Computed values

Crystal; Symmetry; System; Method; Remark; Result
orthorhombic Mg3HgSTe3; Amm2; -; r2SCAN; -; largest normal-mode wavenumber at the simulation cell's Brillouin-zone center 322.0 cm^-1
rhombohedral Nb2LiKO6; R3; -; MACE-MPA-0+D3(BJ) (machine-learned potential); -; largest normal-mode wavenumber at the simulation cell's Brillouin-zone center 880.0 cm^-1
tetragonal NiCs2F5; P4/mmm; [001] axis strained uniaxially by -1.2%; r2SCAN; -; "largest normal-mode wavenumber at the simulation cell's Brillouin-zone center 578.7 cm^-1; max. atomic spin moment ms 0.833 Bohr magnetons; strain energy 0.612 meV/atom; uniaxial stress (tension positive) -0.791 GPa"
cubic ZnMn3O4; P-43m; -; HISS; not the ground state; "largest normal-mode wavenumber at the simulation cell's Brillouin-zone center 545.2 cm^-1; max. atomic spin moment ms 4.318 Bohr magnetons; excess enthalpy over a mechanical mixture of F-43m ZnO and F-43m MnO -4.917 meV/atom"
cubic Al2Ni; Fm-3m; -; PET-OMat-S (machine-learned potential); -; largest normal-mode wavenumber at the simulation cell's Brillouin-zone center 323.5 cm^-1
monoclinic Ca4O4BrCl3; Cm; -; HSE06+D3(BJ); -; "largest normal-mode wavenumber at the simulation cell's Brillouin-zone center 964.7 cm^-1; excess enthalpy over a mechanical mixture of C2/m CaOCl and C2/m CaOBr 1.211 meV/atom"
rhombohedral AlPtIrTa; R3m; -; PBEsol; -; largest normal-mode wavenumber at the simulation cell's Brillouin-zone center 255.4 cm^-1
AlGa3P4; Amm2; -; r²SCAN+D3(BJ); -; "largest normal-mode wavenumber at the simulation cell's Brillouin-zone center 466.9 cm^-1; excess enthalpy over a mechanical mixture of P42/mnm AlP and P42/mnm GaP 3.377 meV/atom"
Cu2CdSiSTeSe2; Cm; -; HSE06; -; "largest normal-mode wavenumber at the simulation cell's Brillouin-zone center 473.6 cm^-1; excess enthalpy over a mechanical mixture of Cm Cu2CdSiSTe3 and Cm Cu2CdSiSSe3 5.873 meV/atom"
FeNiSb; P-62m; -; SevenNet-0 (machine-learned potential); not the ground state; largest normal-mode wavenumber at the simulation cell's Brillouin-zone center 272.8 cm^-1
tetragonal manganese gallium nitride; P4/mmm; -; MACE-MPA-0 (machine-learned potential); not the ground state; largest normal-mode wavenumber at the simulation cell's Brillouin-zone center 574.3 cm^-1
rhombohedral Cu4In3LaO8; R-3m; -; PBEsol; -; "largest normal-mode wavenumber at the simulation cell's Brillouin-zone center 671.7 cm^-1; Hill shear modulus 31.80 GPa; Young's modulus E in the Hill approximation 87.92 GPa; elastic stiffness coefficient c11 160.5 GPa; elastic stiffness coefficient c12 76.65 GPa; elastic stiffness coefficient c13 103.5 GPa"
rhombohedral HfSnO3; R3c; constrained to the ZnHfO3 lattice; SevenNet-l3i5 (machine-learned potential); -; largest normal-mode wavenumber at the simulation cell's Brillouin-zone center 957.0 cm^-1
rhombohedral CuSCO3F3; R-3; -; SevenNet-0+D3(BJ) (machine-learned potential); -; largest normal-mode wavenumber at the simulation cell's Brillouin-zone center 1119 cm^-1
orthorhombic ordered Zn0.5Cd0.5Se; Cmmm; -; WC; -; "largest normal-mode wavenumber at the simulation cell's Brillouin-zone center 231.5 cm^-1; excess enthalpy over a mechanical mixture of P42/mnm CdSe and P42/mnm ZnSe 8.162 meV/atom"
CsMgBeCl5; P1; -; optPBE-vdW; doubtful: it relaxed to a cell whose proportions differ from the given one's by over 8%; largest normal-mode wavenumber at the simulation cell's Brillouin-zone center 613.0 cm^-1
BiSeCl; Cmc21; -; r²SCAN+D3(BJ); -; largest normal-mode wavenumber at the simulation cell's Brillouin-zone center 215.2 cm^-1
orthorhombic ordered Sn0.25Si0.25Ge0.5; Pmn2_1; -; r2SCAN; -; "largest normal-mode wavenumber at the simulation cell's Brillouin-zone center 386.3 cm^-1; excess enthalpy over a mechanical mixture of Pmna SnGe and Pmna SiGe 36.27 meV/atom"
triclinic ordered PtI1.25Br0.75; P1; -; r2SCAN; -; "largest normal-mode wavenumber at the simulation cell's Brillouin-zone center 228.1 cm^-1; excess enthalpy over a mechanical mixture of P21/c PtI2 and P21/c PtBr2 6.013 meV/atom"
rhombohedral ordered Ba0.5Sr0.5I2; R-3m; -; PBEsol; -; largest normal-mode wavenumber at the simulation cell's Brillouin-zone center 96.20 cm^-1
Ba2CaSrTaNbO9; P3m1; -; r²SCAN+D3(BJ); -; largest normal-mode wavenumber at the simulation cell's Brillouin-zone center 859.7 cm^-1
monoclinic AlSiS; C2/m; -; rVV10; -; largest normal-mode wavenumber at the simulation cell's Brillouin-zone center 505.8 cm^-1
monoclinic SnPb3Ba2S6; C2; -; r2SCAN; -; largest normal-mode wavenumber at the simulation cell's Brillouin-zone center 242.5 cm^-1
Mg3Hf2ZrIr3Al3; Imm2; -; HSE06; -; "largest normal-mode wavenumber at the simulation cell's Brillouin-zone center 373.1 cm^-1; excess enthalpy over a mechanical mixture of F-43m MgZrIrAl and F-43m MgHfIrAl -0.158 meV/atom"
orthorhombic stannic selenide; Fdd2; -; r2SCAN; -; largest normal-mode wavenumber at the simulation cell's Brillouin-zone center 247.1 cm^-1
orthorhombic Ni4YGe; Cmmm; -; PET-OMat-S (machine-learned potential); -; largest normal-mode wavenumber at the simulation cell's Brillouin-zone center 306.4 cm^-1
cubic Co4Nb3TaSi4; P-43m; -; HSE06; -; "largest normal-mode wavenumber at the simulation cell's Brillouin-zone center 395.1 cm^-1; excess enthalpy over a mechanical mixture of F-43m NbCoSi and F-43m TaCoSi -0.255 meV/atom"
hexagonal GaKC; P6_3/mmc; -; SevenNet-l3i5 (machine-learned potential); -; largest normal-mode wavenumber at the simulation cell's Brillouin-zone center 675.5 cm^-1
orthorhombic BiSnHgAs; I2_12_12_1; -; PET-OMAD-S (machine-learned potential); -; "largest normal-mode wavenumber at the simulation cell's Brillouin-zone center 194.1 cm^-1; excess enthalpy over a mechanical mixture of I-42d HgSnAs2 and I-42d HgSnBi2 23.10 meV/atom"
A15 BiNb3; -; -; PET-OMAD-S (machine-learned potential); -; largest normal-mode wavenumber at the simulation cell's Brillouin-zone center 212.0 cm^-1
monoclinic YClIBr; C2; -; HSE06+D3; -; "largest normal-mode wavenumber at the simulation cell's Brillouin-zone center 258.2 cm^-1; excess enthalpy over a mechanical mixture of C2/m YClBr2 and C2/m YClI2 2.396 meV/atom"
monoclinic Zn2AcPAs3N; Cm; -; PET-OMat-S (machine-learned potential); -; largest normal-mode wavenumber at the simulation cell's Brillouin-zone center 833.5 cm^-1